[r2SCAN+rVV10] hydroxylated (0001) surface of α-Al₂O₃ at a bridging OH coverage of 15.3 nm⁻², gain peak (mostly the O-H stretch of hydrogen-bonded OH bonded to two Al) in the infrared difference spectrum (after less before, reacting groups only, field normal to the surface, 20 cm-1 line width) of the step O-HfCl3* + H2O → O-HfCl2(OH)* + HCl (earlier: HfCl4 binds at O-H and loses Cl as HCl), cell covering 1.4 square nanometres (remark: such values missed their lab check in r2SCAN+rVV10; the product may have lower forms): ν̃_harm = 3682 cm-1
[DFT (r2SCAN)] Hf1 O4 Zr1 (#7), hydrogen-yttrium pair (Hᵢ–Y_Zr), polar orthorhombic phase, Hf and Zr in alternate (001) planes, charge 0, C1 symmetry, local vibrational mode: the 3rd highest of 3, a bend or wag of H across its bond to O (remark: may lie within the host's longitudinal optical band): ν_harm = 830 cm-1, ω_harm (¹⁶O→¹⁸O, one O at 0.97 Å from defect H) = 828 cm-1